Calculated properties

## amorphous InGaZnO$_{4}$, O atom (bonded to 2 In and 1 Ga; 2.93 Å from the defect) at an O vacancy (charge 0; the missing O was bonded to 3 In and 1 Zn; nearest metals In at 1.3 Å, In at 2.1 Å, Zn at 2.2 Å, In at 2.9 Å and Ga at 3.0 Å)
r²SCAN results
remark: such values missed their lab check; a learned potential made the glass
¹⁷O quadrupolar coupling constant C_Q: 5.19 MHz
asymmetry parameter of the nuclear quadrupole interaction: 0.72